Computed values

Crystal  Case  Theory  Remark  Result
wurtzite CdSe  antimony at the cadmium position, with the pure elements as reservoirs  rev-vdW-DF2 with HSE06 band edges  not checked against measurements  formation energy for EF in the middle of the band gap 1.41 eV; defect charge state q (EF at midgap) 1 e
nitrogen incorporated in place of oxygen in an amorphous In-Ga-O network (In-to-Ga ratio of 1 to 1)  at an O site originally bonded to Ga at 1.81 Å, In at 2.05 Å, In at 2.21 Å  DFT-r2SCAN  a learned potential made the glass; not checked against measurements, and a related check on crystals missed; one site in one model  V_O filling energy per ½N₂ (charge 0 vacant, -1 occupied, εF at the CBM, negative if energy is released) 1.19 eV; V_O filling energy per ½N₂ (charge +2 vacant, -1 occupied, εF at the CBM, negative if energy is released) 1.45 eV
hydroxylated monoclinic HfO₂(1̄11) with 2.3 terminal and 2.3 bridging OH/nm²  reaction O-H* + Si(nPr)Cl3 → O-Si(nPr)Cl2* + HCl (first ligand exchange), 1.31 nm² cell  RPBE//r2SCAN+rVV10  r2SCAN+rVV10 missed its lab check on barriers; a lower path may exist  Ea (relative to the path's starting point) 0.51 eV; ΔETS with reactants at infinite separation as reference 1.30 eV; ΔE‡_rev (referenced to an intermediate) 1.45 eV; overall barrier height, largest energy difference between any state and a later, higher one, counting desorption 1.30 eV
a-InGaZnO₄ (cooling rate 3 K/ps)  Ga atom (bonded to 4 O; 2.70 Å from the defect) at interstitial H (charge +1; as a hydroxyl; nearest metals In at 2.6 Å, Zn at 2.6 Å, In at 2.6 Å, Ga at 2.7 Å and Zn at 2.9 Å)  DFT-r2SCAN  not checked against measurements; a learned potential made the glass; includes a lasting rearrangement of the glass; without the cell's charged background, about 0.2 eV higher per unit of positive charge; with the core hole its sign may differ  initial-state Ga 1s core-level binding energy shift relative to the Ga average in the defect-free film -0.07 eV; Ga 1s BE shift (initial state only, same atom, defective minus pristine) -0.21 eV
dissociative electron capture by gaseous FeBr₂(CO)₂ to form the FeBr₂(CO)⁻ anion and neutral CO  -  r2SCAN-D4//ωB97X-D3(BJ)  not checked against measurements  thermodynamic threshold energy at 0 K -2.09 eV
aqueous-phase scission of the germanium–oxygen bond in GeH₂(SiH₃)-OH (a molecular model for SiGe) by the F⁻ ion  3 further explicit waters, etchant at 1 mol/L, an alternative to the lowest path found, associative path  PBE0-D3(BJ)/SMD//B3LYP-D4  this method missed its lab check; rough, as a constrained structure stands in for a saddle  largest free energy barrier at 25 °C measured from the reactants or any preceding minimum 86.6 kJ/mol
a 4-layer stack of GaS in AbbA BccB AbbA BccB stacking  sites lettered from the bottom, anions in capitals  DFT (LDA)  not checked against measurements; the LDA lacks long-range dispersion  interlayer binding energy per interface 8.47 meV Å⁻²
gaseous Hf(OMe)3  name: trimethoxohafnium  ωB97M-V without VV10//ωB97X-D3(BJ)  not checked against measurements  rotationally averaged electronic polarisability in the static limit 16.1 Å³
BPSG with an atomic ratio B:P:Si = 3:2:14 (modeled as Si₂₈B₆P₄O₇₅)  reaction P=O + HF → P(F)-OH of one molecule with one P=O bond, at one 1.45 Å bond picked as typical, with the attacked P bonded to O at 1.45, O at 1.54, O at 1.57 and O at 1.60 Å, and the double bond's O to 1 P, with the molecule beside it, before it reacts  r2SCAN+rVV10  the glass is a bond-switching model  distance from the attacked P to the double bond's O 1.47 Å; interatomic distance from the attacked P center to the F of the reacting molecule 2.85 angstrom; separation of the migrating hydrogen from the molecule-derived fluorine 0.96 angstrom; distance from the double bond's O to the transferred H 1.70 Å
non-crystalline In–Ga–Zn oxide with [In]:[Ga]:[Zn] = 2:2:1  O atom (bonded to 3 In and 1 Ga at 1.93 to 2.35 Å), defect-free, quenched sample 8  HSE06 on r2SCAN geometries  such values missed their lab check; a learned potential made the glass  ¹⁷O quadrupole coupling C_Q (eQV_zz/h) 2.92 MHz
one Ru atom on free-standing monolayer 1T-PtSe2 with one Se vacancy in the upper face  -  r2SCAN+rVV10  not checked against measurements; the top is a crossing of two electronic states  Eb(top→bottom) through the sheet, referenced to the landing site 2.88 eV; energy barrier for penetration through the sheet from below, measured from the landing site 0.02 eV
Lu-substituted wurtzite AlN (33.3% cation-site substitution)  (0001) film at +3% biaxial strain, one quasi-random Al32Lu16N48 cell  DFT-r2SCAN  the same calculation in r2SCAN+rVV10 missed its lab check  electromechanical coupling coefficient k_t² 25.9 %
amorphous oxide of Ga and Zn in the atomic ratio 1:5  interstitial H (charge 0; with a neutral H atom or a hole on O)  HSE06 on r2SCAN geometries  not checked against measurements; a learned potential made the glass; such forms are almost never the stable ones; some sites aren't minima in HSE06; some sites ionize in HSE06  mean overall electron spin resonance rms line width due to In, Ga and H hyperfine structure across 9 sites 11.8 mT; standard deviation σ of the entire electron paramagnetic resonance spectrum due to indium, gallium and hydrogen hyperfine splittings, smallest of 9 sites 8.2 mT; maximum standard deviation of the full EPR spectrum due to In, Ga and H hyperfine coupling among 9 sites 14.8 mT; standard deviation (1σ) across 9 sites of the overall rms ESR linewidth from In, Ga and H hyperfine coupling 2.4 mT
an extra Ir atom in amorphous NbN  relaxed from the largest voids, mean over sites  PBEsol on r2SCAN geometries  the same calculation in r2SCAN missed its lab check; a learned potential made the glass; other atoms move most in some hops; the glass settled further at some sites; single hops understate the barrier to diffusion  smallest single-jump activation barrier 1.90 eV; dissolution energy at the saddle point of the lowest-barrier hop, relative to bulk Ir 2.48 eV
gaseous SnMe2I  name: iododimethyltin  CCSD(T)//ωB97X-D3(BJ)  not checked against measurements  vertical ionization energy 7.58 eV; AIE 6.81 eV; adiabatic electron affinity (EA_a) 2.50 eV
interstitial proton attached to O at the 180° domain wall lying in the (010) plane of the polar o-phase (Pca2₁) of HfO₂  with the tetragonal pattern reversed and the polar layers in register, which is locally Pbca, charge +1, defect at (0.25, 0.75, 0.25) of the non-polar parent's cell, 3-fold O site, one defect per 53 Å² of wall, wall moving with oxygen staying in its cation tetrahedron  HSE06 on r2SCAN+rVV10 geometries  not checked against measurements  Eb of the pristine domain wall (same wall area) 1.934 eV
H + W system (two neutral atoms in free space)  lowest electronic state found, relative to the separate atoms  scalar-relativistic CCSD(T)  not checked against measurements; lacks spin-orbit coupling, which matters here  potential energy of interaction with the atoms 0.5 Å apart 129.3 eV; potential energy of interaction with the atoms 0.6 Å apart 72.27 eV; potential energy of interaction with the atoms 0.7 Å apart 41.76 eV; potential energy of interaction with the atoms 0.8 Å apart 24.49 eV; potential energy of interaction with the atoms 0.9 Å apart 14.18 eV; potential energy of interaction with the atoms 1 Å apart 7.769 eV
clean Ru(0001)  reaction [C4H10O3P]H* + Ru(EtCp)2 → [C4H10O3P]Ru(EtCp)* + EtCpH (Ru(EtCp)2 = bis(ethylcyclopentadienyl)ruthenium) at a full inhibitor layer of butylphosphonic acid (bound by BuPO3H2 → PC4H10O3* + ½ H2; 5.7 per nm²), less one molecule per cell,, 1.57 nm² cell  rev-vdW-DF2//r2SCAN+rVV10  not checked against measurements; from a constrained structure, not a true saddle; the reference layer relaxed to a lower form  ΔE‡ relative to the separated reactants 3.65 eV; energy barrier with respect to the adsorbed state 4.33 eV
amorphous Ga₂O₃  O atom (of a hydroxyl; neighbours Ga at 1.92 Å (which has 4 O), Ga at 1.93 Å (5 O); H at 0.968 Å; 0.97 Å from the defect) at interstitial H (charge +1; as a hydroxyl; nearest metals Ga at 2.5 Å, Ga at 2.6 Å, Ga at 2.9 Å, Ga at 3.0 Å and Ga at 3.3 Å)  LAK ΔSCF on r2SCAN geometries  a learned potential made the glass; without the cell's charged background, about 0.2 eV higher per unit of positive charge  O 1s core-level binding energy shift relative to the O average in the defect-free film 2.05 eV
gas-phase reaction SiMe3(OSiH3) → SiMe2(OSiH3) + Me  -  CCSD(T)//PBE0-D3(BJ)  -  ΔH_diss(298 K) of the bond 391.6 kJ/mol
a-Al₂O₃ (7.2 OH/nm²)  MoCl5 adsorbed on a full inhibitor layer of methanethiol (bound by MeSH + OH* → CH3S* + H2O; 4.5 per nm²), less one molecule per cell,, 1.11 nm² cell  rev-vdW-DF2//r2SCAN+rVV10  not checked against measurements; includes a rearrangement of the surface; one patch of a glass that a learned potential made; the slab has a lower form  non-dissociative adsorption energy (negative if bound) -1.53 eV
HfCp(NMe2)3 adsorbed on Si0.5Ge0.5(100)-(2×1), with one Cl on each dimer atom  coverage 0.82 per nm², intact  r2SCAN+rVV10  the gap nearly closes, so it's sensitive to the cell and method; one random arrangement of the alloy  q_ads (Bader, net) 0.08 e; adsorption-induced change in vacuum level, ΔE_vac -0.31 eV
an interstitial O2 molecule in amorphous In-Zn oxide (In:Zn = 1:5)  at a site beside a void where it rests at charge 0 as a triplet O2 molecule, with O bonded to In at 2.62 Å, and O bonded to Zn at 2.44 Å, Fermi level at the conduction band minimum, against O2 gas  HISS  a learned potential made the glass; not checked against measurements, and a related check on crystals missed; without dispersion; one site in one model  formation energy of the defect in the 0 charge state 0.99 eV
a-SiO₂ (4.1 OH/nm²)  (1,3-cyclohexadiene)(p-cymene)ruthenium adsorbed on a full inhibitor layer of acetic acid (bound by AcOH + OH* → C2H3O2* + H2O; 3.4 per nm²), less one molecule per cell,, 1.45 nm² cell, gas at 10 Pa  transition-state theory on ωB97M-V//r2SCAN+rVV10  not checked against measurements; one patch of a glass that a learned potential made; the slab has a lower form; with estimated vibrations  log₁₀ of the equilibrium fractional surface coverage of the undissociated molecule at 250 °C, reactions excluded -6.0
non-crystalline In–Ga–Zn oxide with [In]:[Ga]:[Zn] = 1:1:2  O atom (bonded to 1 In, 1 Ga and 2 Zn; 3.53 Å from the defect) at interstitial H (charge +1; as a hydroxyl; nearest metals Zn at 2.5 Å, Zn at 2.6 Å, In at 2.8 Å, Zn at 2.8 Å and Zn at 2.9 Å)  LAK on r2SCAN geometries  such values missed their lab check; a learned potential made the glass; the sign means little, as η is near 1  ¹⁷O quadrupole coupling C_Q (eQV_zz/h) -2.50 MHz
an isolated pair of neutral Mg and Pb atoms  lowest electronic state found  scalar-relativistic r2SCAN  -  highest occupied molecular orbital (HOMO) energy at r = 0.6 Å -5.65 eV; highest occupied molecular orbital (HOMO) energy at r = 0.7 Å -5.72 eV; highest occupied molecular orbital (HOMO) energy at r = 0.8 Å -6.13 eV; highest occupied molecular orbital (HOMO) energy at r = 0.9 Å -6.23 eV; highest occupied molecular orbital (HOMO) energy at r = 1 Å -5.34 eV; highest occupied molecular orbital (HOMO) energy at r = 1.1 Å -4.92 eV
the reaction CH3C(C)CH2* → CH3C(C)CH* + H* on Mo(110)  -  RPBE//rev-vdW-DF2  not checked against measurements  reaction energy E_rxn, non-interacting separate adsorbates -0.47 eV
antipolar orthorhombic (Pbca) Hf0.5Zr0.5O2 with uncompensated vacancies on 1.56% of the O sites  clamped to the polar phase's (001) plane at -2% biaxial strain, in its own lowest orientation, one quasi-random Hf16Zr16O63 cell  DFT-r2SCAN  not checked against measurements  theoretical band gap (counting any defect levels) 1.75 eV
P21/c Hf₀.₅Zr₀.₅O₂ with 6.25% of the cations replaced by Ge  clamped to the polar phase's (111) plane at +3% biaxial strain, in its own lowest orientation, one quasi-random Hf15Zr15Ge2O64 cell  r2SCAN+rVV10  -  mass density ρ 7.977 g cm⁻³; effective polar optical phonon frequency 333 cm^-1
elementary step NH(ads) + O(ads) → OH(ads) + N(ads) on Ir(111)  -  optB88-vdW//rev-vdW-DF2  the same calculation in rev-vdW-DF2 missed its lab check  activation energy relative to the separately adsorbed reactants 1.59 eV
N₂H₄ on Rh(211)  -  detailed balance with unit sticking on optB88-vdW//rev-vdW-DF2  the same calculation in rev-vdW-DF2 missed its lab check on binding energies  log10 of the desorption rate constant in s⁻¹ at 200 °C -1.0; log10 of the desorption rate constant in s⁻¹ at 300 °C 2.1; log10 of the desorption rate constant in s⁻¹ at 400 °C 4.2
hydroxylated (1̄11) surface of monoclinic ZrO₂, with 4.5 bridging OH groups per nm²  reaction [C4H8O]H* + Hf(NMe2)4 → [C4H8O]Hf(NMe2)3* + HNMe2 (Hf(NMe2)4 = tetrakis(dimethylamido)hafnium) at a full inhibitor layer of butanal (bound by butanal + H* → C4H9O*; 3.0 per nm²), less one molecule per cell,, 1.33 nm² cell, gas at 10 Pa  transition-state theory on ωB97M-V//r2SCAN+rVV10  not checked against measurements; an unconfirmed saddle; with estimated vibrations  log10 of the surface reaction rate constant relative to the adsorbed state, k in s⁻¹, T = 250 °C -2.0